Simulation summary

DFT-r2SCAN run on V₄W₃Mo₄ (No. 12) finished: shear modulus = 98 GPa, Young's modulus = 261 GPa
DFT-r2SCAN run on Cu2BeGeTe4 (I-4) finished: shear modulus = 31 GPa, Young's modulus = 79 GPa
DFT-r2SCAN run on Sc2Pd3Ga (P-3m1) finished: shear modulus = 17 GPa, Young's modulus = 49 GPa
DFT (LDA) run on SrAu₂Ge₂ (No. 139) finished: shear modulus = 30 GPa, Young's modulus = 82 GPa